Formula, Space group, System, Functional, ¹⁷O quadrupolar coupling constant CQ [MHz], Spin-up minus spin-down electron count in the atom's Voronoi cell [electrons]
monoclinic HfO2, -, "Ti_Hf–Lu_Hf center, charge +1, spin 1, about C1 symmetry, nucleus: O with 3 Hf at 2.03 to 2.16 Å, 4.04 Å from the atom with the most spin", r2SCAN on HSE06 geometries, -1.58, 0.092
alpha-Al2O3, R-3c, "Y_Al–Mg_Al center, charge +1, spin 1, about C1 symmetry, nucleus: O with 3 Al at 1.88 to 2.13 Å, with the most spin", r2SCAN on HSE06 geometries, -10.2, 0.637